formula & space group & system & method & electron-phonon coupling constant λ \\
\hline
Sc$_2$Tc$_2$C$_3$ & #12 & spin-orbit: if heavy & linear response in r²SCAN & 0.48 \\
Nb$_2$MoSe & #99 & - & linear response in r²SCAN & 0.99 \\
Zr$_2$O$_3$ & #115 & - & linear response in r²SCAN & 0.36 \\
YZrB$_4$ & #191 & spin-orbit: if heavy & linear response in r²SCAN & 0.28 \\
MoB$_4$ & #166 & spin-orbit: if heavy & linear response in r²SCAN & 0.31 \\
Nb$_2$MoAl & #131 & spin-orbit: if heavy & linear response in r²SCAN & 1.42 \\
Y$_3$InN$_2$ & #194 & - & linear response in r²SCAN & 0.57 \\
TiNbCu & #129 & spin-orbit: if heavy & linear response in r²SCAN & 0.67 \\